Relaxed structures from a DFT study of these cases:
- O on N's site with added H near the interface of Al2O3 on GaN(0001)
- O on N's site near the interface of Al2O3 on GaN(0001)

They can include metastable forms and reference structures, such as a clean host or a free molecule. Learned potentials proposed many of the starting structures, and made any amorphous part.

A periodic cell (Al52Ga75H5N74O80), relaxed in r2SCAN:
286
Lattice="11.4785 0 0 -0.4415 11.47 0 -0.3313 -0.3754 23.6772" pbc="T T T"
N 7.859 5.5 0.029
N 0.792 10.095 0.029
N 8.738 2.465 0.107
N 2.525 4.009 0.056
N 10.951 4.788 0.109
N 6.962 8.561 0.142
N 6.538 0.18 0.224
N 0.334 1.694 0.178
N 4.75 6.269 0.166
N 1.683 7.068 0.239
N 3.906 9.371 0.179
N 10.039 7.841 0.286
N 9.151 10.902 0.272
Ga 5.157 1.488 0.662
Ga 2.156 2.201 0.684
Ga 7.351 3.744 0.668
Ga 4.31 4.468 0.731
Ga 2.544 10.634 0.726
Ga 8.297 0.74 0.846
Ga 10.473 3.014 0.759
Ga 1.224 5.245 0.779
Ga 9.573 6.008 0.786
Ga 6.559 6.757 0.761
Ga 3.481 7.579 0.803
Ga 0.338 8.363 0.818
Ga 5.67 9.836 0.813
Ga 10.962 11.345 0.785
Ga 8.681 9.096 0.874
N 5.183 1.445 2.657
N 2.108 2.204 2.658
N 10.498 2.974 2.712
N 7.394 3.734 2.67
N 4.307 4.488 2.693
N 1.225 5.264 2.724
N 9.607 6.018 2.736
N 6.537 6.794 2.719
N 3.439 7.568 2.741
N 5.653 9.862 2.748
N 2.538 10.632 2.688
N 10.948 11.383 2.728
N 8.286 0.698 2.774
N 0.349 8.337 2.753
N 8.717 9.101 2.797
Ga 3.429 0.941 3.332
Ga 5.638 3.218 3.324
Ga 2.55 3.976 3.337
Ga 4.769 6.269 3.325
Ga 3.871 9.372 3.341
Ga 6.506 0.19 3.361
Ga 0.351 1.702 3.35
Ga 8.724 2.49 3.366
Ga 10.935 4.753 3.365
Ga 7.839 5.503 3.355
Ga 1.67 7.047 3.363
Ga 10.048 7.806 3.366
Ga 6.954 8.574 3.399
Ga 0.794 10.123 3.376
Ga 9.177 10.889 3.394
N 6.517 0.184 5.313
N 3.42 0.935 5.296
N 0.342 1.694 5.314
N 8.735 2.47 5.325
N 5.641 3.224 5.288
N 2.544 3.976 5.296
N 10.929 4.748 5.318
N 7.847 5.516 5.311
N 4.773 6.276 5.272
N 1.663 7.044 5.311
N 10.044 7.805 5.314
N 6.96 8.589 5.346
N 3.871 9.378 5.285
N 0.782 10.117 5.317
N 9.181 10.88 5.345
Ga 5.183 1.448 5.94
Ga 4.313 4.501 5.914
Ga 1.218 5.246 5.929
Ga 6.527 6.793 5.947
Ga 3.461 7.575 5.861
Ga 0.325 8.334 5.923
Ga 11.389 -0.087 5.987
Ga 8.285 0.681 5.962
Ga 2.102 2.2 5.965
Ga 10.503 2.965 5.971
Ga 7.401 3.738 5.951
Ga 9.608 6.026 5.961
Ga 8.74 9.089 5.975
Ga 5.63 9.874 5.957
Ga 2.54 10.624 5.961
N 3.481 7.587 7.776
N -0.076 -0.11 7.949
N 8.287 0.667 7.918
N 5.168 1.451 7.889
N 2.093 2.198 7.933
N 10.512 2.956 7.936
N 7.404 3.74 7.907
N 4.306 4.516 7.866
N 1.208 5.241 7.893
N 9.605 6.023 7.92
N 6.534 6.811 7.897
N 0.321 8.323 7.86
N 8.763 9.082 7.932
N 5.626 9.885 7.91
N 2.523 10.612 7.918
Ga 1.704 7.065 8.328
Ga 8.731 2.452 8.537
Ga 5.621 3.233 8.503
Ga 2.558 3.988 8.524
Ga 4.75 6.314 8.479
Ga 6.971 8.615 8.519
Ga 3.855 9.339 8.527
Ga 6.501 0.205 8.56
Ga 3.419 0.916 8.563
Ga 0.337 1.661 8.61
Ga 10.911 4.755 8.569
Ga 7.836 5.532 8.559
Ga 10.082 7.787 8.59
Ga 0.782 10.05 8.611
Ga 9.188 10.874 8.58
H 1.908 7.227 9.838
N 5.608 3.252 10.439
N 4.72 6.341 10.417
N 6.46 0.257 10.513
N 3.392 0.904 10.521
N 8.728 2.454 10.477
N 2.583 3.992 10.499
N 7.789 5.543 10.528
N 6.973 8.667 10.454
N 3.818 9.337 10.48
N 9.205 10.883 10.529
N 0.325 1.621 10.602
N 10.876 4.758 10.555
N 10.104 7.747 10.561
N 0.795 9.955 10.595
Ga 7.379 3.72 11.043
Ga 2.106 2.182 11.148
Ga 10.46 2.917 11.146
Ga 4.367 4.567 11.073
Ga 1.197 5.131 11.129
Ga 6.48 6.881 11.096
Ga 8.759 9.108 11.112
Ga 5.607 9.924 11.073
Ga 8.264 0.667 11.187
Ga 5.113 1.526 11.186
Ga 3.462 7.588 11.191
Ga 2.526 10.593 11.211
Ga 9.513 6.026 11.29
Ga -0.522 11.254 11.308
Ga 0.279 8.268 11.46
O 1.687 6.89 11.748
H 8.287 0.614 12.72
O 7.302 3.356 12.862
O 1.008 4.773 12.912
O 4.795 4.822 12.908
O 6.609 7.404 12.858
O 4.007 7.587 12.937
O 9.037 9.006 12.94
O 5.333 10.064 12.885
O 4.672 2.021 12.972
O 1.849 2.251 12.991
O 10.379 2.899 13.091
O 9.045 6.151 13.142
O -0.255 10.697 13.1
O 2.548 10.787 13.084
O 0.053 7.875 13.303
Al 8.155 7.69 13.7
Al 0.553 3.312 13.776
Al 5.62 3.352 13.758
Al 0.888 6.338 13.776
Al 5.352 8.46 13.833
Al 8.707 2.917 13.912
Al 4.083 6.123 13.919
Al 4.134 10.931 13.982
Al 10.53 9.218 14.145
Al 1.128 11.107 14.321
Al 3.007 2.323 14.372
O 2.45 6.204 14.684
O 8.666 1.345 14.772
O -0.262 5.411 14.889
Al 9.403 5.778 14.921
O 6.955 8.651 14.879
O 5.568 0.529 14.992
O 4.173 3.589 14.983
O 4.309 9.471 15.001
O 5.083 6.858 15.133
O 9.542 7.686 15.137
O 3.128 0.679 15.163
O 0.442 0.797 15.171
O 6.706 3.005 15.211
O 8.996 4.069 15.167
O 1.488 3.076 15.289
O 0.685 9.613 15.264
O 9.432 10.298 15.252
Al 10.173 0.551 15.387
Al 7.048 1.2 15.604
O 7.547 5.983 15.697
Al 7.954 9.67 15.961
Al 6.499 7.345 16.165
Al 7.474 4.265 16.282
Al 2.488 6.554 16.424
Al 4.531 0.869 16.503
Al 0.701 2.059 16.62
O 7.24 11.117 16.576
Al 4.32 3.981 16.709
Al -0.082 5.249 16.651
Al 4.113 9.212 16.684
O 10.373 1.592 16.798
O 2.676 8.249 16.81
O 0.793 6.756 16.877
Al 0.946 8.897 16.871
O 9.765 5.881 17.005
Al 9.551 7.649 17.059
O 7.923 8.328 17.136
O 6.166 1.486 17.213
O 3.815 2.379 17.272
O 5.908 4.53 17.354
O 3.189 5.237 17.374
O 5.345 8.099 17.384
O 10.71 8.922 17.444
O 0.185 3.711 17.467
O 4.014 10.799 17.485
O 8.511 3.861 17.763
Al 9.514 2.474 18.018
Al 7.131 0.387 18.09
O 1.532 1.42 18.116
O 1.535 9.805 18.446
O 8.503 1.193 18.744
Al 9.063 5.388 18.712
Al 3.299 2.321 18.962
O 9.664 7.241 19.053
Al 5.067 7.691 19.079
Al 10.277 9.342 19.121
Al 1.55 -0.04 19.157
Al 5.886 4.639 19.178
Al 0.333 3.513 19.341
O 5.918 10.815 19.275
O -0.621 11.058 19.284
O 10.571 2.248 19.444
O 2.164 3.692 19.373
Al 2.917 5.347 19.361
O 4.638 6.016 19.396
O 3.746 8.83 19.447
O 8.693 10.156 19.383
Al 4.106 10.667 19.381
O 10.706 4.983 19.457
O 1.652 6.653 19.461
O 3.393 0.6 19.595
Al 9.882 0.538 19.676
O 4.823 3.263 19.662
O 7.524 5.214 19.701
Al 1.937 8.458 19.653
Al -0.214 6.692 19.841
O 6.5 8.103 19.946
Al 7.124 9.692 19.863
O 0.103 8.522 20.093
O 1.581 -0.288 21.121
O 6.735 2.084 21.336
O 0.533 3.631 21.291
O 3.04 5.159 21.298
O 3.982 10.635 21.333
O 9.342 0.66 21.407
O 3.406 2.29 21.54
Al 5.241 2.941 21.539
O 5.798 4.775 21.529
O 2.036 8.649 21.475
O 8.957 3.864 21.57
Al 7.594 5.138 21.642
O 10.782 6.329 21.573
O 7.24 9.771 21.636
Al 3.156 0.463 21.666
O 8.015 6.924 21.726
O 4.828 7.644 21.737
O 10.021 9.277 21.745
Al 2.235 3.652 21.835
Al 0.474 9.597 21.761
Al 8.345 2.146 21.899
Al 10.607 4.523 21.899
Al 6.63 8.079 21.884
Al 4.475 5.9 21.984
Al 3.663 9.008 22
Al 9.619 7.539 22.137
Al 8.764 10.498 22.128
H -0.021 1.3 22.834
H 6.244 -0.222 22.879
H 1.35 6.721 22.896
N 3.089 0.518 23.64
N 5.261 2.867 23.639

A periodic cell (Al52Ga75H5N74O80, charge +2), relaxed in r2SCAN:
286
Lattice="11.4785 0 0 -0.4415 11.47 0 -0.3313 -0.3754 23.6772" pbc="T T T"
N 7.859 5.498 0.041
N 0.795 10.086 0.049
N 8.737 2.46 0.108
N 2.526 4.008 0.068
N 10.951 4.786 0.122
N 6.539 0.172 0.222
N 0.334 1.686 0.192
N 4.749 6.263 0.17
N 6.962 8.552 0.151
N 3.903 9.364 0.195
N 1.681 7.063 0.26
N 10.047 7.832 0.304
N 9.156 10.891 0.293
Ga 5.163 1.485 0.656
Ga 2.159 2.199 0.679
Ga 7.352 3.739 0.665
Ga 4.311 4.466 0.74
Ga 2.545 10.627 0.74
Ga 8.295 0.737 0.837
Ga 10.47 3.011 0.755
Ga 1.223 5.239 0.787
Ga 9.573 6 0.794
Ga 6.555 6.749 0.766
Ga 3.483 7.569 0.807
Ga 0.343 8.358 0.837
Ga 5.673 9.829 0.813
Ga 10.968 11.336 0.796
Ga 8.68 9.083 0.875
N 5.191 1.444 2.653
N 2.114 2.208 2.657
N 10.498 2.977 2.712
N 7.397 3.73 2.673
N 4.308 4.488 2.712
N 1.227 5.259 2.739
N 6.532 6.786 2.733
N 2.541 10.622 2.725
N 8.283 0.698 2.769
N 9.611 6.011 2.751
N 3.441 7.557 2.752
N 0.356 8.332 2.791
N 8.719 9.088 2.801
N 5.656 9.857 2.755
N 10.955 11.375 2.756
Ga 3.439 0.952 3.308
Ga 0.356 1.716 3.324
Ga 5.644 3.216 3.318
Ga 2.552 3.977 3.344
Ga 4.768 6.267 3.345
Ga 3.884 9.348 3.339
Ga 6.506 0.188 3.352
Ga 8.725 2.487 3.356
Ga 10.941 4.75 3.372
Ga 7.839 5.496 3.35
Ga 1.683 7.032 3.368
Ga 10.045 7.797 3.362
Ga 6.955 8.565 3.393
Ga 0.797 10.115 3.397
Ga 9.162 10.883 3.364
N 6.513 0.179 5.312
N 3.435 0.959 5.276
N 0.352 1.724 5.289
N 8.743 2.467 5.324
N 5.649 3.225 5.29
N 2.545 3.979 5.319
N 10.944 4.753 5.341
N 7.849 5.511 5.312
N 4.765 6.285 5.312
N 1.68 7.021 5.336
N 10.045 7.796 5.325
N 6.972 8.58 5.346
N 3.891 9.338 5.303
N 9.155 10.875 5.319
N 0.785 10.109 5.416
Ga 11.326 -0.021 5.885
Ga 5.197 1.455 5.938
Ga 7.409 3.734 5.943
Ga 4.322 4.494 5.914
Ga 6.536 6.788 5.942
Ga 3.449 7.559 5.929
Ga 0.326 8.255 5.892
Ga 5.653 9.866 5.948
Ga 2.625 10.652 5.876
Ga 8.276 0.685 5.95
Ga 2.108 2.201 5.959
Ga 10.503 2.972 5.969
Ga 1.227 5.238 5.969
Ga 9.602 6.013 5.96
Ga 8.742 9.087 5.962
N 11.358 -0.047 7.876
N 8.295 0.66 7.91
N 5.177 1.444 7.892
N 2.099 2.192 7.933
N 10.524 2.95 7.94
N 7.422 3.733 7.9
N 4.318 4.505 7.867
N 9.613 6.022 7.92
N 6.546 6.807 7.895
N 3.431 7.571 7.909
N 0.347 8.296 7.921
N 8.777 9.083 7.923
N 5.637 9.873 7.904
Ga 0.783 10.136 7.934
N 2.584 10.643 7.864
N 1.218 5.256 7.977
Ga 8.74 2.442 8.536
Ga 5.644 3.227 8.497
Ga 2.586 3.968 8.536
Ga 4.782 6.284 8.481
Ga 1.688 7.043 8.473
Ga 6.984 8.607 8.511
Ga 3.879 9.36 8.53
Ga 6.515 0.199 8.55
Ga 3.433 0.941 8.585
Ga 0.354 1.68 8.63
Ga 10.894 4.74 8.579
Ga 7.845 5.517 8.555
Ga 10.057 7.781 8.595
Ga 9.184 10.87 8.574
H 0.95 9.685 9.866
N 5.635 3.242 10.422
N 4.776 6.308 10.408
N 7.002 8.652 10.446
N 6.495 0.238 10.5
N 3.404 0.903 10.542
N 8.749 2.435 10.476
N 2.611 3.971 10.502
N 7.814 5.516 10.521
N 3.848 9.366 10.473
N 9.243 10.864 10.519
N 0.357 1.606 10.628
N 10.877 4.732 10.558
O 1.689 7.008 10.582
N 10.092 7.72 10.555
N 0.845 9.922 10.848
Ga 1.208 5.127 11.028
Ga 7.396 3.697 11.052
Ga 4.394 4.538 11.081
Ga 6.526 6.854 11.083
Ga 3.575 7.6 11.11
Ga 8.778 9.098 11.109
Ga 5.659 9.917 11.069
Ga 8.289 0.655 11.18
Ga 5.162 1.514 11.174
Ga 2.135 2.192 11.22
Ga 10.474 2.9 11.158
Ga 9.519 5.987 11.303
Ga 2.613 10.619 11.294
Ga 0.257 8.176 11.425
Ga -0.532 11.277 11.356
H 8.338 0.563 12.711
O 1.115 5.048 12.845
O 6.595 7.392 12.836
O 4.787 1.939 12.935
O 7.322 3.345 12.867
O 4.803 4.775 12.906
O 3.865 7.492 12.9
O 9.11 8.948 12.927
O 5.32 9.986 12.872
O 1.84 2.461 13.04
O 10.398 2.999 13.08
O 9.046 6.126 13.146
O -0.245 10.711 13.13
O 2.575 10.833 13.139
O 0.255 7.81 13.237
Al 8.155 7.672 13.689
Al 5.613 3.297 13.753
Al 0.506 3.59 13.814
Al 5.312 8.382 13.834
Al 8.723 2.901 13.902
Al 4.059 6.041 13.932
Al 0.869 6.347 14.025
Al 4.185 10.896 13.974
Al 10.562 9.214 14.154
Al 1.14 11.142 14.364
Al 2.851 2.401 14.533
O 8.654 1.324 14.748
O -0.276 5.19 14.839
O 2.475 6.159 14.777
Al 9.35 5.732 14.942
O 6.977 8.631 14.856
O 5.541 0.49 15.02
O 4.13 3.605 14.99
O 4.28 9.423 14.992
O 5.105 6.863 15.055
O 9.651 7.635 15.109
O 3.049 0.744 15.229
O 0.421 0.782 15.213
O 6.662 2.981 15.224
O 8.972 4.019 15.188
O 0.7 9.609 15.248
O 9.434 10.262 15.244
Al 10.145 0.522 15.4
O 1.377 3.138 15.352
Al 7.032 1.181 15.608
O 7.541 5.954 15.655
Al 7.951 9.653 15.966
Al 6.512 7.324 16.146
Al 7.455 4.231 16.294
Al 4.504 0.855 16.519
Al 2.46 6.513 16.514
O 7.247 11.107 16.576
Al 0.636 2.007 16.66
Al 4.335 3.969 16.731
Al -0.127 5.107 16.655
Al 4.091 9.177 16.687
O 10.32 1.515 16.838
O 0.747 6.601 16.774
O 2.62 8.229 16.847
Al 0.97 9.036 16.9
O 9.749 5.833 16.957
Al 9.609 7.615 17.051
O 7.961 8.275 17.092
O 6.15 1.462 17.218
O 3.805 2.376 17.282
O 5.914 4.539 17.362
O 3.208 5.211 17.422
O 5.335 8.055 17.36
O 10.751 8.911 17.444
O 0.08 3.609 17.52
O 3.989 10.77 17.474
O 8.497 3.839 17.776
Al 7.127 0.376 18.099
O 1.514 1.406 18.135
Al 9.513 2.46 18.052
O 1.545 9.84 18.471
Al 9.056 5.368 18.711
O 8.481 1.185 18.777
Al 3.292 2.321 18.977
O 9.685 7.215 19.003
Al 5.072 7.681 19.078
Al 10.275 9.33 19.123
Al 1.537 -0.026 19.204
Al 5.885 4.642 19.199
O 5.903 10.796 19.269
O -0.629 11.041 19.307
Al 0.312 3.479 19.39
O 2.142 3.679 19.386
Al 2.92 5.328 19.386
O 4.64 6.014 19.421
O 1.651 6.646 19.423
O 3.743 8.816 19.431
O 8.683 10.13 19.367
Al 4.092 10.655 19.381
O 10.551 2.217 19.494
O 10.701 4.968 19.456
O 3.392 0.601 19.607
Al 9.864 0.513 19.693
O 4.808 3.27 19.666
O 7.526 5.214 19.708
Al 1.937 8.448 19.656
Al -0.211 6.675 19.835
O 6.501 8.098 19.945
Al 7.115 9.692 19.878
O 0.102 8.508 20.087
O 1.579 -0.289 21.142
O 6.727 2.078 21.343
O 0.525 3.62 21.315
O 3.03 5.158 21.307
O 3.974 10.62 21.336
O 9.329 0.636 21.423
Al 5.237 2.937 21.546
O 5.799 4.771 21.533
O 2.033 8.637 21.478
O 3.405 2.286 21.554
O 8.954 3.86 21.58
Al 7.596 5.134 21.647
O 10.782 6.322 21.57
O 7.243 9.761 21.648
Al 3.161 0.457 21.675
O 8.022 6.921 21.733
O 4.828 7.644 21.747
Al 2.231 3.647 21.847
O 10.028 9.266 21.757
Al 0.473 9.589 21.771
Al 8.342 2.135 21.895
Al 10.6 4.519 21.914
Al 6.631 8.069 21.888
Al 4.475 5.898 21.983
Al 3.659 9 22.013
Al 8.766 10.482 22.148
Al 9.626 7.529 22.152
H -0.025 1.283 22.848
H 6.244 -0.234 22.878
H 1.341 6.72 22.916
N 5.26 2.866 23.648
N 3.091 0.51 23.654

A periodic cell (Al52Ga75H5N74O80, charge +1, net moment 1 μB), relaxed in r2SCAN:
286
Lattice="11.4785 0 0 -0.4415 11.47 0 -0.3313 -0.3754 23.6772" pbc="T T T"
N 7.862 5.498 0.031
N 0.796 10.088 0.037
N 8.74 2.461 0.099
N 2.528 4.008 0.068
N 10.954 4.787 0.114
N 6.964 8.553 0.142
N 6.542 0.174 0.214
N 0.337 1.687 0.181
N 4.753 6.264 0.159
N 1.685 7.064 0.248
N 3.907 9.366 0.187
N 10.049 7.834 0.291
N 9.157 10.89 0.283
Ga 5.165 1.486 0.655
Ga 2.161 2.198 0.679
Ga 7.356 3.74 0.663
Ga 4.314 4.468 0.738
Ga 2.547 10.629 0.735
Ga 8.299 0.737 0.834
Ga 10.473 3.011 0.751
Ga 1.225 5.241 0.785
Ga 9.576 6.002 0.79
Ga 6.558 6.75 0.762
Ga 3.486 7.57 0.802
Ga 0.345 8.359 0.829
Ga 5.676 9.831 0.81
Ga 10.969 11.338 0.789
Ga 8.683 9.083 0.871
N 5.194 1.446 2.647
N 2.116 2.208 2.651
N 10.5 2.978 2.704
N 7.399 3.731 2.665
N 4.312 4.49 2.703
N 1.229 5.261 2.731
N 9.613 6.013 2.741
N 6.535 6.787 2.724
N 3.445 7.559 2.741
N 5.659 9.858 2.748
N 2.544 10.624 2.711
N 10.957 11.377 2.742
N 8.285 0.699 2.762
N 0.358 8.333 2.775
N 8.721 9.09 2.793
Ga 3.441 0.952 3.308
Ga 0.359 1.715 3.323
Ga 5.646 3.217 3.319
Ga 2.555 3.977 3.342
Ga 7.842 5.497 3.349
Ga 4.771 6.269 3.344
Ga 3.885 9.351 3.338
Ga 6.509 0.189 3.353
Ga 8.728 2.488 3.355
Ga 10.942 4.751 3.37
Ga 1.685 7.035 3.365
Ga 10.049 7.798 3.36
Ga 6.958 8.567 3.393
Ga 0.799 10.117 3.39
Ga 9.166 10.884 3.363
N 6.516 0.18 5.308
N 3.438 0.959 5.271
N 0.354 1.723 5.284
N 8.745 2.468 5.318
N 5.651 3.225 5.286
N 2.549 3.98 5.309
N 10.945 4.753 5.332
N 7.852 5.513 5.307
N 4.768 6.285 5.304
N 1.682 7.026 5.325
N 10.048 7.798 5.316
N 6.974 8.582 5.341
N 3.892 9.342 5.295
N 9.161 10.877 5.314
N 0.787 10.112 5.388
Ga 11.338 -0.028 5.89
Ga 5.197 1.455 5.939
Ga 7.412 3.736 5.944
Ga 4.323 4.496 5.916
Ga 6.537 6.79 5.943
Ga 3.45 7.562 5.928
Ga 0.33 8.266 5.896
Ga 5.652 9.867 5.949
Ga 2.617 10.65 5.88
Ga 8.28 0.685 5.95
Ga 2.111 2.203 5.959
Ga 10.506 2.973 5.969
Ga 1.23 5.242 5.966
Ga 9.607 6.016 5.959
Ga 8.746 9.088 5.962
N 11.359 -0.043 7.875
N 8.296 0.663 7.909
N 5.179 1.448 7.892
N 2.102 2.194 7.93
N 10.523 2.953 7.937
N 7.423 3.735 7.898
N 4.319 4.507 7.867
N 9.614 6.024 7.918
N 6.548 6.809 7.894
N 3.435 7.574 7.9
N 0.345 8.297 7.908
N 8.778 9.085 7.921
N 5.639 9.875 7.904
N 2.586 10.646 7.862
N 1.221 5.255 7.964
Ga 0.784 10.138 8.001
Ga 8.741 2.445 8.536
Ga 5.645 3.231 8.499
Ga 2.584 3.971 8.539
Ga 4.782 6.288 8.483
Ga 1.69 7.044 8.488
Ga 6.986 8.608 8.511
Ga 3.878 9.36 8.534
Ga 6.516 0.2 8.551
Ga 3.434 0.942 8.588
Ga 0.357 1.685 8.63
Ga 10.901 4.744 8.578
Ga 7.848 5.52 8.556
Ga 10.063 7.782 8.597
Ga 9.186 10.873 8.573
H 0.973 9.666 9.894
N 5.638 3.246 10.425
N 4.782 6.312 10.412
N 7.005 8.653 10.447
N 6.498 0.24 10.502
N 3.407 0.904 10.548
N 8.746 2.435 10.477
N 2.613 3.965 10.509
N 7.818 5.517 10.523
N 3.857 9.371 10.48
N 9.243 10.868 10.52
N 0.359 1.609 10.632
N 10.876 4.728 10.559
O 1.696 7.009 10.601
N 10.091 7.725 10.56
N 0.849 9.925 10.872
Ga 1.21 5.132 11.029
Ga 7.398 3.701 11.053
Ga 4.392 4.544 11.081
Ga 6.53 6.856 11.079
Ga 3.566 7.599 11.116
Ga 8.782 9.1 11.107
Ga 5.663 9.917 11.064
Ga 8.29 0.657 11.178
Ga 5.165 1.518 11.174
Ga 2.135 2.193 11.227
Ga 10.474 2.902 11.153
Ga 9.525 5.988 11.301
Ga 2.619 10.621 11.303
Ga 0.267 8.164 11.439
Ga -0.529 11.279 11.353
H 8.335 0.576 12.71
O 6.602 7.388 12.838
O 4.801 1.939 12.939
O 7.321 3.355 12.875
O 4.797 4.777 12.914
O 1.106 5.036 12.854
O 3.878 7.493 12.91
O 9.109 8.957 12.933
O 5.341 9.977 12.876
O 1.835 2.455 13.059
O 10.39 2.991 13.086
O -0.246 10.718 13.137
O 9.04 6.127 13.154
O 2.588 10.849 13.156
O 0.24 7.822 13.273
Al 8.159 7.675 13.684
Al 5.61 3.303 13.75
Al 0.493 3.582 13.813
Al 5.319 8.366 13.83
Al 8.721 2.898 13.898
Al 4.047 6.039 13.939
Al 0.856 6.342 14.02
Al 4.206 10.874 13.963
Al 10.566 9.22 14.148
Al 1.139 11.168 14.359
Al 2.831 2.42 14.558
O 8.639 1.325 14.755
O -0.295 5.195 14.841
O 2.459 6.168 14.786
Al 9.337 5.729 14.94
O 6.977 8.621 14.863
O 5.518 0.484 15.026
O 4.117 3.617 14.999
O 4.283 9.409 14.992
O 5.105 6.85 15.063
O 9.645 7.63 15.12
O 0.399 0.806 15.191
O 6.645 2.98 15.233
O 8.969 4.01 15.196
O 3.013 0.773 15.265
O 0.706 9.647 15.263
O 9.431 10.255 15.25
Al 10.13 0.515 15.391
O 1.353 3.159 15.375
Al 7.013 1.179 15.608
O 7.536 5.942 15.665
Al 7.948 9.645 15.971
Al 6.51 7.315 16.147
Al 7.454 4.222 16.302
Al 4.482 0.853 16.52
Al 2.436 6.502 16.527
Al -0.151 5.067 16.649
O 7.235 11.1 16.573
Al 0.617 1.984 16.657
Al 4.341 3.972 16.737
Al 4.079 9.164 16.683
O 0.743 6.525 16.841
O 10.309 1.46 16.857
O 2.594 8.226 16.851
Al 0.977 9.096 16.911
O 9.737 5.825 16.966
Al 9.617 7.611 17.045
O 7.963 8.27 17.1
O 6.136 1.454 17.22
O 3.804 2.383 17.293
O 5.918 4.536 17.374
O 3.223 5.218 17.431
O 5.328 8.049 17.359
O 10.765 8.903 17.448
O 0.005 3.565 17.525
O 3.974 10.761 17.468
O 8.496 3.828 17.784
Al 9.537 2.462 18.049
Al 7.129 0.379 18.096
O 1.497 1.397 18.13
O 1.555 9.858 18.485
Al 9.057 5.364 18.709
O 8.479 1.192 18.777
Al 3.306 2.33 18.989
O 9.693 7.221 19.008
Al 5.071 7.679 19.077
Al 10.268 9.313 19.129
Al 1.528 -0.016 19.215
Al 5.89 4.645 19.208
O 5.898 10.796 19.261
O -0.633 11.026 19.318
Al 0.308 3.466 19.396
O 2.134 3.68 19.366
Al 2.922 5.325 19.382
O 4.644 6.015 19.431
O 1.664 6.647 19.44
O 3.744 8.814 19.426
O 8.676 10.128 19.351
Al 4.086 10.656 19.37
O 10.552 2.202 19.512
O 10.705 4.963 19.458
O 3.392 0.607 19.603
Al 9.857 0.503 19.685
O 4.81 3.275 19.673
O 7.531 5.218 19.709
Al 1.941 8.449 19.656
Al -0.2 6.67 19.825
O 6.503 8.096 19.939
Al 7.11 9.692 19.868
O 0.111 8.505 20.085
O 1.579 -0.28 21.142
O 6.729 2.08 21.336
O 0.531 3.619 21.313
O 3.035 5.149 21.303
O 3.975 10.623 21.326
O 9.322 0.63 21.416
O 3.403 2.288 21.546
O 5.805 4.772 21.527
O 2.038 8.646 21.475
Al 5.241 2.939 21.553
O 8.958 3.859 21.574
Al 7.601 5.135 21.649
O 10.788 6.322 21.563
O 7.24 9.761 21.637
Al 3.164 0.46 21.674
O 8.025 6.923 21.726
O 4.829 7.646 21.739
O 10.024 9.266 21.739
Al 0.474 9.592 21.765
Al 8.345 2.134 21.888
Al 2.232 3.647 21.855
Al 10.604 4.52 21.908
Al 6.633 8.07 21.883
Al 4.478 5.899 21.974
Al 3.664 9.004 22.009
Al 9.63 7.529 22.142
Al 8.762 10.48 22.142
H -0.02 1.286 22.836
H 6.247 -0.231 22.87
H 1.346 6.718 22.905
N 3.095 0.511 23.646
N 5.262 2.867 23.639
